Within r2SCAN, Gd2Mg3Tl3 (Cmmm) is found to have a max. atomic moment of 7.29 μB, a volume magnetization μ_0M of 0.00 T, an absolute spin polarisation at the Fermi level of 0.0 % and a magnetic energy difference ΔE = E_other − E_FM (lowest-energy other order) of -32 meV per magnetic atom.